{"compound": "amorphous SiO₂ surface bearing 4.1 OH groups per nm²", "system": "reaction [CHO2]* + Mo(CO)6 → [CHO2]Mo(CO)5* + CO at a full inhibitor layer of HCOOH (bound by HCOOH + OH* → CHO2* + H2O; 4.1 per nm²), less one molecule per cell,, 1.45 nm² cell, gas at 10 Pa", "method": "transition-state theory on HSE06-D3(BJ)//r²SCAN+rVV10", "remark": "not checked against measurements; one patch of a glass that a learned potential made; the slab has a lower form; with estimated vibrations", "Arrhenius activation energy for product desorption into the gas phase at 250 °C [eV]": 0.08, "decadic logarithm of the rate constant for release of the gaseous product from the surface in s⁻¹ at 250 °C": 12.7}
{"compound": "amorphous HfO2 with 6.7 OH per nm²", "system": "reaction O-H* + Ru(EtCp)2 → O-Ru(EtCp)* + EtCpH (Ru(EtCp)2 = bis(ethylcyclopentadienyl)ruthenium), 1.19 nm² cell, gas at 10 Pa", "method": "transition-state theory on r²SCAN+rVV10", "remark": "not checked against measurements; one patch of a glass that a learned potential made", "Arrhenius activation energy for product desorption into the gas phase at 250 °C [eV]": 1.26, "log10 of the frequency factor for desorption of the gaseous product in s⁻¹ at 250 °C": 18.7, "decadic logarithm of the rate constant for release of the gaseous product from the surface in s⁻¹ at 250 °C": 6.6}
{"compound": "AlN(0001) with a mixed 3:1 NH₂:NH₃ termination, one group on every top Al atom", "system": "reaction N-H* + MoCl5 → N-MoCl4* + HCl, 1.00 nm² cell, gas at 10 Pa", "method": "transition-state theory on HSE06-D3(BJ)//r²SCAN+rVV10", "remark": "not checked against measurements; other bonds change too; the polar slab has an unscreened field", "Arrhenius activation energy for product desorption into the gas phase at 250 °C [eV]": 0.36, "decadic logarithm of the rate constant for release of the gaseous product from the surface in s⁻¹ at 250 °C": 11.1}
{"compound": "amorphous Al₂O₃ surface bearing 7.2 OH groups per nm²", "system": "reaction OH* + BuCCH → C6H9* + H2O (BuCCH = 1-hexyne), 1.11 nm² cell, gas at 10 Pa", "method": "transition-state theory on rev-vdW-DF2//r²SCAN+rVV10", "remark": "not checked against measurements; one patch of a glass that a learned potential made; the slab has a lower form", "Arrhenius activation energy for product desorption into the gas phase at 250 °C [eV]": 0.94, "decadic logarithm of the rate constant for release of the gaseous product from the surface in s⁻¹ at 250 °C": 7.7}
{"compound": "amorphous InGaZnO4 with 6.9 OH per nm²", "system": "reaction O-H* + SiMe3(NMe2) → O-SiMe3* + HNMe2 (SiMe3(NMe2) = (dimethylamino)trimethylsilane), 1.16 nm² cell, gas at 10 Pa", "method": "transition-state theory on HSE06-D3(BJ)//r²SCAN+rVV10", "remark": "not checked against measurements; one patch of a glass that a learned potential made; the slab has a lower form", "Arrhenius activation energy for product desorption into the gas phase at 250 °C [eV]": 0.48, "decadic logarithm of the rate constant for release of the gaseous product from the surface in s⁻¹ at 250 °C": 11.2}
{"compound": "amorphous Si3N4 with 4.3 NH2 and 4.3 NH per nm²", "system": "reaction N-H* + TiI4 → N-TiI3* + HI, 1.16 nm² cell, gas at 10 Pa", "method": "transition-state theory on HSE06-D3(BJ)//r²SCAN+rVV10", "remark": "not checked against measurements; its edge-sharing tetrahedra may be unusually reactive; one patch of a glass that a learned potential made; other bonds change too; the adsorbed by-product has given its proton to another atom; the slab has a lower form", "Arrhenius activation energy for product desorption into the gas phase at 250 °C [eV]": 0.99, "decadic logarithm of the rate constant for release of the gaseous product from the surface in s⁻¹ at 250 °C": 6.3}
{"compound": "hydroxylated monoclinic ZrO₂ (-111) surface with a bridging OH density of 4.5 nm⁻²", "system": "reaction C3H9OSi* + H2O → C3H10OSi + OH* at a full inhibitor layer of (dimethylamino)trimethylsilane (bound by SiMe3(NMe2) + H* → SiC3H9* + C2H7N; 3.0 per nm²), 1.33 nm² cell, gas at 10 Pa", "method": "transition-state theory on HSE06-D3(BJ)//r²SCAN+rVV10", "remark": "r2SCAN+rVV10 missed its lab check on layers' densities and losses", "Arrhenius activation energy for product desorption into the gas phase at 250 °C [eV]": 0.84, "decadic logarithm of the rate constant for release of the gaseous product from the surface in s⁻¹ at 250 °C": 11.5}
{"compound": "bare TiN(100)", "system": "reaction [C4H9S]* + MoCp2H2 → H* + [C4H9S]MoH(C5H5)2 (MoCp2H2 = bis(cyclopentadienyl)dihydridomolybdenum) at a full inhibitor layer of butanethiol (bound by BuSH → C4H9S* + ½ H2; 5.6 per nm²), less one molecule per cell,, 1.78 nm² cell, gas at 10 Pa", "method": "transition-state theory on optB88-vdW//r²SCAN+rVV10", "remark": "not checked against measurements; other bonds change too; the reference layer relaxed to a lower form; with estimated vibrations", "Arrhenius activation energy for product desorption into the gas phase at 250 °C [eV]": 1.31, "decadic logarithm of the rate constant for release of the gaseous product from the surface in s⁻¹ at 250 °C": 6.9}
{"compound": "amorphous TiO₂ surface bearing 4.1 OH groups per nm²", "system": "reaction O-H* + HfI4 → O-HfI3* + HI, 1.46 nm² cell, gas at 10 Pa", "method": "transition-state theory on optB88-vdW//r²SCAN+rVV10", "remark": "not checked against measurements; one patch of a glass that a learned potential made", "Arrhenius activation energy for product desorption into the gas phase at 250 °C [eV]": 0.44, "decadic logarithm of the rate constant for release of the gaseous product from the surface in s⁻¹ at 250 °C": 11.0}
{"compound": "Cu₂O(100) with 5.6 bridging OH/nm² (model of native copper oxide)", "system": "reaction [C4H9O3P]H* + Hf(NMe2)4 → [C4H9O3P]Hf(NMe2)3* + HNMe2 (Hf(NMe2)4 = tetrakis(dimethylamido)hafnium) at a full inhibitor layer of butylphosphonic acid (bound by BuPO3H2 + OH* → PC4H10O3* + H2O; 5.6 per nm²), less one molecule per cell,, 1.43 nm² cell, gas at 10 Pa", "method": "transition-state theory on optB88-vdW//r²SCAN+rVV10", "remark": "not checked against measurements; a surface atom is drawn up, over an unknown barrier; its electronic state is in doubt; other bonds change too; the reference layer relaxed to a lower form; with estimated vibrations", "Arrhenius activation energy for product desorption into the gas phase at 250 °C [eV]": 0.45, "decadic logarithm of the rate constant for release of the gaseous product from the surface in s⁻¹ at 250 °C": 12.5}
{"compound": "NH₂/OH/NH-terminated amorphous Si₂N₂O (1.7, 3.4 and 3.4 groups/nm², respectively)", "system": "reaction N-H* + GeCl4 → N-GeCl3* + HCl, 1.18 nm² cell, gas at 10 Pa", "method": "transition-state theory on optB88-vdW//r²SCAN+rVV10", "remark": "not checked against measurements; its edge-sharing tetrahedra may be unusually reactive; one patch of a glass that a learned potential made; the slab has a lower form", "Arrhenius activation energy for product desorption into the gas phase at 250 °C [eV]": 0.36, "decadic logarithm of the rate constant for release of the gaseous product from the surface in s⁻¹ at 250 °C": 11.6}
{"compound": "Si(100)-(2×1):H with one H per dimer atom", "system": "reaction Si-H* + Hacac → Si-acac* + H2 (Hacac = acetylacetone (enol)), 1.18 nm² cell, gas at 10 Pa", "method": "transition-state theory on ωB97M-V//r²SCAN+rVV10", "remark": "not checked against measurements", "Arrhenius activation energy for product desorption into the gas phase at 250 °C [eV]": 0.01, "decadic logarithm of the rate constant for release of the gaseous product from the surface in s⁻¹ at 250 °C": 12.2}